Computed values

amorphous InGaZnO4, Ga atom (neighbours O at 1.85, 1.85, 1.87 and 1.87 Å; nearest metal Ga at 3.03 Å; 3.84 Å from the defect) at interstitial H (charge +1; as a hydroxyl; nearest metals Zn at 2.2 Å, Zn at 2.4 Å, In at 2.5 Å, Ga at 2.7 Å and Ga at 2.8 Å) | r²SCAN (remark: such values missed their lab check; a learned potential made the glass) | gallium-71 quadrupolar coupling C_Q: 14.6 MHz | quadrupole asymmetry parameter η: 0.78